First-principles data

crystal	case	method	remark	energy barrier of the back reaction from the adsorbed products [eV]
hydroxylated (101) surface of α-cristobalite SiO₂ with 4.9 single silanol groups nm⁻²	etch step (*O)SiF3 + HF(g) + HF(g) → *OH + HF(g) + SiF4(g) (HF breaking the last Si-O back bond, with a second HF as the proton's relay; once the site has reacted with 2 HF), periodic surface cell, 1.63 nm² in area	ωB97M-V//r²SCAN+rVV10	r2SCAN+rVV10 missed its lab check on barriers; a higher saddle may lie on the way; the saddle covers only a later part of the step; the saddle covers only part of the step	1.13